DFT-r2SCAN gives a neutral Te vacancy in Pb3Se2Te (Immm) (30-atom cell, from the pure elements) (remark: doubtful) a defect formation energy of 2.05 eV.

PBEsol+D3(BJ)-ATM+SOC gives a neutral Nb-on-Mo antisite defect (NbMo) in MoNbS₂Se₂ (No. 156) (24-atom cell) (remark: doubtful) a density of states within about 0.4 eV of the Fermi level of 0.507 states/eV per atom.

AM05 gives a (100) slab of alpha-cristobalite silicon(IV) oxide (No. 92) (10.1 Å film) a computed band gap of 2.34 eV. In the lab, bulk SiO2 (quartz, P3121) shows a band gap of 9.0 eV (approximate).

SevenNet-l3i5 (machine-learned potential) gives the (11-20) surface of Cd2PCl (R3m) (4.3 Å film) a surface energy of 0.16 J/m2.

revPBE gives a (110) slab of TiPtSi (No. 216) (6.3 Å film) (remark: doubtful: it includes the strain energy of another functional's geometry) a surface energy of 1.95 J/m2.

DFT (LDA) gives Zr₃Ti₁₀Mo₂N₁₅ (No. 12) (far pair) a density of states within about 0.4 eV of the Fermi level of 0.397 states/eV per atom.

DFT-PBEsol predicts that Pt₃Au₂Ag (No. 38) has an energy of formation of 0.01 eV/atom.

r²SCAN+SOC gives Sb substituting for Mg in MgIn2HfO6 (P-3m1) (1 in 4) (remark: doubtful: it includes the strain energy of another functional's geometry) a substitution energy of 3.98 eV.